First-principles data

optB88-vdW//r²SCAN+rVV10 predicts that the reaction C2F3O2* + H2 → CF3COOH + H* at a full inhibitor layer of CF3COOH (bound by CF3COOH → C2O2F3* + ½ H2; 5.6 per nm²) on TiN (100), bare (1.78 nm² cell) (remark: r2SCAN+rVV10 missed its lab check on layers' densities and losses; a higher saddle may lie on the way) has a ΔE‡ (from the adsorbed state) of 1.66 eV and a transition-state energy relative to the separated reactants of 1.60 eV.
transition-state theory on r²SCAN+rVV10 predicts that the reaction AlMe2(OiPr) → AlMe(OiPr)* + Me* (AlMe2(OiPr) = isopropoxodimethylaluminium) on non-crystalline RuO₂ skin on Ru(0001) carrying 3.8 OH groups per nm² (native oxide of ruthenium, modelled) (1.57 nm² cell, gas at 10 Pa) (remark: this method missed its lab check on sticking probabilities; a higher saddle may lie on the way; a lower, reacted state exists; a structure isn't fully relaxed; one patch of a glass that a learned potential made; the reference surface relaxed to a lower form) has a log k_b (base 10, backward reaction, s⁻¹) at 250 °C of 7.8.
r²SCAN+rVV10 predicts that the reaction Ru(tmm)(CO)3 → C7H5O3Ru* + H* (by C-H scission; Ru(tmm)(CO)3 = tricarbonyl(trimethylenemethane)ruthenium) at a full inhibitor layer of 1-hexene (bound by BuCHCH2 → C6H11* + ½ H2; 4.4 per nm²) on clean ruthenium (0001) surface (1.57 nm² cell) (remark: not checked against measurements; an unconfirmed saddle; the inhibitors move aside, over an unknown barrier) has a transition-state energy relative to the separated reactants of 1.59 eV, a ΔE‡ (from the adsorbed state) of 2.14 eV and a shift of the transition-state energy by the inhibitor, inhibited less uninhibited surface, each at its best site of 5.22 eV.
r²SCAN+rVV10 predicts that the reaction [C2H5O]* + MoCl5 → Cl* + [C2H5O]MoCl4 at a full inhibitor layer of ethanol (bound by EtOH + OH* → C2H5O* + H2O; 3.4 per nm²) on amorphous WO3 with 4.1 OH per nm² (a model of tungsten's native oxide) (1.46 nm² cell) (remark: an unconfirmed saddle; one patch of a glass that a learned potential made) has a QTAIM charge of the reacting W atom at the transition state of 3.11 e, a QTAIM charge of the reacting O atom at the transition state of -1.12 e, a QTAIM charge of the reacting Mo atom at the transition state of 2.12 e and a QTAIM charge of the reacting Cl atom at the transition state of -0.49 e.
transition-state theory on rev-vdW-DF2//r²SCAN+rVV10 gives HfCl4 adsorbed on a full inhibitor layer of (dimethylamino)trimethylsilane (bound by SiMe3(NMe2) + H* → SiC3H9* + C2H7N; 2.8 per nm²), less one molecule per cell, on wurtzite CoO(0001) with 5.7 bridging OH per nm² (a model of cobalt's native oxide) (1.40 nm² cell, gas at 10 Pa) (remark: not checked against measurements; this method nearly closes the oxide's gap; with estimated vibrations) a log10(equilibrium coverage) of the molecularly adsorbed species at 250 °C, as a fraction of sites and with reactions neglected of 0.0.
transition-state theory on r²SCAN+rVV10 predicts that tricarbonyl(trimethylenemethane)ruthenium adsorbed on a full inhibitor layer of benzoic acid (bound by PhCOOH + OH* → C7H5O2* + H2O; 3.4 per nm²) on amorphous SiO₂ with 4.1 OH/nm² (1.45 nm² cell, gas at 10 Pa) (remark: not checked against measurements; one patch of a glass that a learned potential made; the slab has a lower form; with estimated vibrations) has a log10(equilibrium coverage) of the molecularly adsorbed species at 250 °C, as a fraction of sites and with reactions neglected of -8.7.
transition-state theory on optB88-vdW//r²SCAN+rVV10 gives the reaction [C6H13S]* + MoCl5 → Cl* + [C6H13S]MoCl4* at a full inhibitor layer of hexanethiol (bound by HexSH → C6H13S* + ½ H2; 5.9 per nm²), less one molecule per cell, on clean molybdenum (110) surface (1.54 nm² cell, gas at 10 Pa) (remark: not checked against measurements; from a constrained structure, not a true saddle; the adsorbed precursor is ionized, so this holds only at about one per cell; the reference layer relaxed to a lower form; the top may be a constrained point on the way into the layer; with estimated vibrations) a log10 of the first-order rate constant for reaction of the adsorbed species, in s⁻¹, at 400 °C of 4.1.
HSE06-D3(BJ)//r²SCAN+rVV10 gives the reaction [C3H4F3S]* + Hf(NMe2)4 → NMe2* + [C3H4F3S]Hf(NMe2)3 (Hf(NMe2)4 = tetrakis(dimethylamido)hafnium) at a full inhibitor layer of CF3C2H4SH (bound by CF3C2H4SH + OH* → C3H4SF3* + H2O; 3.3 per nm²) on amorphous HfO2 with 6.7 OH per nm² (1.19 nm² cell) (remark: not checked against measurements; from a constrained structure, not a true saddle; one patch of a glass that a learned potential made) a transition-state energy relative to the separated reactants of 0.99 eV and a ΔE‡ (from the adsorbed state) of 1.80 eV.
optB88-vdW//r²SCAN+rVV10 predicts that the reaction Mo(PhEt)* + H2 → Mo(H2)* + PhEt (with the co-reactant's H-H bond parted) on AlN(0001), with NH2 on three in four of the top Al atoms and NH3 on the rest, carrying the product of Mo(PhEt)2 → Mo(PhEt)* + PhEt (1.00 nm² cell) (remark: not checked against measurements; its electronic state is in doubt; the polar slab has an unscreened field; the precursor's own reaction is doubtful) has a reaction energy between isolated reactants and isolated products of 2.11 eV.
transition-state theory on optB88-vdW//r²SCAN+rVV10 gives tricarbonyl(2,3-dimethylbutadiene)ruthenium adsorbed on Si₃N₄ (amorphous, 4.3 F and 4.3 NH per nm² of surface) (1.16 nm² cell) (remark: not checked against measurements; one patch of a glass that a learned potential made; the slab has a lower form) an Arrhenius desorption activation energy of the intact molecule at 250 °C of 0.85 eV, a log10 of the rate coefficient for molecular desorption in s⁻¹ at 150 °C of 7.8, a log10 of the rate coefficient for molecular desorption in s⁻¹ at 250 °C of 9.7, a log10 of the rate coefficient for molecular desorption in s⁻¹ at 350 °C of 11.0 and a log10 of the rate coefficient for molecular desorption in s⁻¹ at 450 °C of 12.0.
transition-state theory on optB88-vdW//r²SCAN+rVV10 gives the reaction Hf(NMe2)4 → Hf(NMe2)3* + NMe2* (Hf(NMe2)4 = tetrakis(dimethylamido)hafnium) at a full inhibitor layer of butanethiol (bound by BuSH → C4H9S* + ½ H2; 7.0 per nm²) on bare Rh(111) (0.99 nm² cell, gas at 10 Pa) (remark: not checked against measurements; a structure isn't fully relaxed; a surface atom is drawn up, over an unknown barrier; from a constrained structure, not a true saddle; its electronic state is in doubt; r2SCAN+rVV10's magnetism here may be an artefact; the top may be a constrained point on the way into the layer; with estimated vibrations) a log10 of the first-order rate constant for reaction of the adsorbed species, in s⁻¹, at 250 °C of -38.7.
transition-state theory on optB88-vdW//r²SCAN+rVV10 gives the reaction Ru(chd)(CO)2* + H2 → Ru(chd)(CO)2(H2) (which leaves the surface) on amorphous Al2O3 with 7.2 OH per nm², carrying the product of Ru(chd)(CO)3 → Ru(chd)(CO)2* + CO (1.11 nm² cell, gas at 10 Pa) (remark: not checked against measurements; one patch of a glass that a learned potential made; the saddle may be that of another motion; the slab has a lower form) an Arrhenius activation energy E_a with the adsorbed state as initial state, T = 250 °C of 0.68 eV, a log10 of the first-order rate constant for reaction of the adsorbed species, in s⁻¹, at 250 °C of 5.9, a log k_b (base 10, backward reaction, s⁻¹) at 250 °C of 9.2 and a log10 of the reactive sticking probability at 250 °C of -7.3.
transition-state theory on r²SCAN+rVV10 predicts that the reaction Si-H* + Hf(NEtMe)4 → Si-Hf(NEtMe)3* + HNEtMe (Hf(NEtMe)4 = tetrakis(ethylmethylamido)hafnium) on Si(100)(2×1) saturated with one OH/H pair per dimer (all OH on one side of the row) (1.18 nm² cell, gas at 10 Pa) (remark: this method missed its lab check on sticking probabilities; crowded by its periodic images; with estimated vibrations) has a log₁₀ of the Arrhenius prefactor for the surface reaction starting from the adsorbed state, in s⁻¹, at 250 °C of 13.1 and a log10 of the first-order rate constant for reaction of the adsorbed species, in s⁻¹, at 250 °C of 3.4.
transition-state theory on r²SCAN+rVV10 predicts that the reaction HfCpCl3 → HfCl3* + C5H5* (HfCpCl3 = trichloro(cyclopentadienyl)hafnium) on clean cobalt (0001) surface (0.84 nm² cell, gas at 10 Pa) (remark: this method missed its lab check on sticking probabilities; crowded by its periodic images; from a constrained structure, not a true saddle; the product can fall back, so it assumes a further step that takes 1 s; with estimated vibrations) has a log10 of net reaction events per site per second at 150 °C, disregarding competing reactions of 0.3, a log10 of net reaction events per site per second at 250 °C, disregarding competing reactions of 1.6, a log10 of net reaction events per site per second at 350 °C, disregarding competing reactions of 1.4 and a log10 of net reaction events per site per second at 450 °C, disregarding competing reactions of 1.0.
optB88-vdW//r²SCAN+rVV10 gives the reaction Ru(EtCp)2 → C14H17Ru* + H* (by C-H scission, on the surface's metal atoms; Ru(EtCp)2 = bis(ethylcyclopentadienyl)ruthenium) at a full inhibitor layer of butanethiol (bound by BuSH → C4H9S* + ½ H2; 5.3 per nm²) on W(110), with half a layer of O in threefold hollows (2×1) (1.70 nm² cell) (remark: not checked against measurements; from a constrained structure, not a true saddle) a transition-state energy relative to the separated reactants of 5.73 eV, a ΔE‡ (from the adsorbed state) of 6.55 eV and a shift of the transition-state energy by the inhibitor, inhibited less uninhibited surface, each at its best site of 6.13 eV.
transition-state theory on optB88-vdW//r²SCAN+rVV10 gives tricarbonyl(trimethylenemethane)ruthenium adsorbed on a full inhibitor layer of HCOOH (bound by HCOOH → CHO2* + ½ H2; 6.7 per nm²) on clean copper (111) surface (1.48 nm² cell) (remark: not checked against measurements; with estimated vibrations) a log10 of the rate coefficient for molecular desorption in s⁻¹ at 150 °C of 11.5 and a log10 of the rate coefficient for molecular desorption in s⁻¹ at 250 °C of 12.7.
rev-vdW-DF2//r²SCAN+rVV10 gives tetrakis(ethylmethylamido)hafnium adsorbed on 4H-SiC(0001), with one H on each top Si atom (1.56 nm² cell) (remark: not checked against measurements; on the hexagonally stacked one of this polytype's two terraces) a molecular adsorption energy, E(surface + molecule) − E(surface) − E(molecule) of -0.62 eV.
transition-state theory on ωB97M-V//r²SCAN+rVV10 gives the reaction Mo(cht)(CO)2* + H2 → Mo(cht)(CO)2(H2) (which leaves the surface) on product state of Mo(cht)(CO)₃ → Mo(cht)(CO)₂* + CO on amorphous Ta₂O₅ with 4.7 OH per nm² (1.27 nm² cell, gas at 10 Pa) (remark: not checked against measurements; one patch of a glass that a learned potential made; the slab has a lower form) a log10 of net reaction events per site per second at 150 °C, disregarding competing reactions of -6.9, a log10 of net reaction events per site per second at 250 °C, disregarding competing reactions of -4.0, a log10 of net reaction events per site per second at 350 °C, disregarding competing reactions of -2.5 and a log10 of net reaction events per site per second at 450 °C, disregarding competing reactions of -1.5.
transition-state theory on optB88-vdW//r²SCAN+rVV10 gives the reaction MoCl5 → MoCl4* + Cl* at a full inhibitor layer of butylphosphonic acid (bound by BuPO3H2 → PC4H10O3* + ½ H2; 4.8 per nm²), less one molecule per cell, on bare Pt(111) (1.67 nm² cell, gas at 10 Pa) (remark: not checked against measurements; the reference layer relaxed to a lower form; with estimated vibrations) an Arrhenius activation energy E_a with the adsorbed state as initial state, T = 400 °C of 0.69 eV, a log10 of the first-order rate constant for reaction of the adsorbed species, in s⁻¹, at 400 °C of 8.0, a log k_b (base 10, backward reaction, s⁻¹) at 400 °C of 7.5 and a log10(forward TOF / s⁻¹) at 400 °C, without the back reaction of 4.1.
HSE06-D3(BJ)//r²SCAN+rVV10 predicts that the reaction MoO2Cl2 → MoOCl2(H)* + O* (in which the surface's Si-Ge bond parts, with what it took from the surface in brackets) at a full inhibitor layer of (dimethylamino)trimethylsilane (bound by SiMe3(NMe2) + H* → SiC3H9* + C2H7N; 3.3 per nm²), less one molecule per cell, on Si₀.₅Ge₀.₅(100) carrying OH on the Si and H on the Ge of each dimer, alternately on either side of the row (1.22 nm² cell) (remark: not checked against measurements; a structure isn't fully relaxed; from a constrained structure, not a true saddle; one random arrangement of the alloy) has a transition-state energy relative to the separated reactants of 0.14 eV, a ΔE‡ (from the adsorbed state) of 1.09 eV and a shift of the transition-state energy by the inhibitor, inhibited less uninhibited surface, each at its best site of 0.13 eV.
transition-state theory on rev-vdW-DF2//r²SCAN+rVV10 (no better than guessing on published processes) predicts that the initial uptake of (2,4-dimethylpentadienyl)(ethylcyclopentadienyl)ruthenium with no inhibitor on bare Co(0001) versus amorphous SiO2 with 4.1 OH per nm² (precursor at 10 Pa) (remark: this method missed its lab check on sticking probabilities; first steps on ideal surfaces, not a film's selectivity; one patch of a glass that a learned potential made; the slab has a lower form; this approach missed its lab check on selectivity; uptake on SiO2 is rough) has a lg of the substrate-to-substrate uptake rate ratio, Co(0001) divided by SiO₂, T = 250 °C of 7.2 and a lg of the substrate-to-substrate uptake rate ratio, Co(0001) divided by SiO₂, T = 350 °C of 5.1.
transition-state theory on r²SCAN+rVV10 gives the reaction C4H7O* → C3H7* + CO* at a full inhibitor layer of butanal (bound by butanal → C4H7O* + H*; 3.8 per nm²) on bare C54-TiSi2(001) (1.57 nm² cell) (remark: this method missed its lab check on layers' densities and losses; the products may lie far above their lowest places; the slab has a lower form; with estimated vibrations) a log k_b (base 10, backward reaction, s⁻¹) at 250 °C of 10.5.
r²SCAN+rVV10 predicts that the reaction HfCp2Cl2 → Hf(C5H5)Cl2* + C5H5* (HfCp2Cl2 = dichlorobis(cyclopentadienyl)hafnium) on bare cubic TaN(100), distorted (1.54 nm² cell) (remark: this method missed its lab check on barriers; a higher saddle may lie on the way; a structure isn't fully relaxed; its electronic state is in doubt; the ideal slab's distortion is peculiar to this cell; the saddle covers only part of the step) has a ΔE‡ (from the adsorbed state) of 0.55 eV.
transition-state theory on r²SCAN+rVV10 gives the reaction O-H* + MoF6 → O-MoF5* + HF (with that O pulled off the surface in the product's settled form) on hydroxyl-covered wurtzite ZnO(0001) (bridging OH coverage 5.6 nm⁻²) (1.08 nm² cell, gas at 10 Pa) (remark: this method missed its lab check on sticking probabilities; includes a rearrangement of the surface; the polar slab has an unscreened field; the saddle may be that of another motion) an Arrhenius activation energy E_a with the adsorbed state as initial state, T = 250 °C of 1.02 eV, a log₁₀ of the Arrhenius prefactor for the surface reaction starting from the adsorbed state, in s⁻¹, at 250 °C of 15.7 and a log10 of the first-order rate constant for reaction of the adsorbed species, in s⁻¹, at 250 °C of 5.9.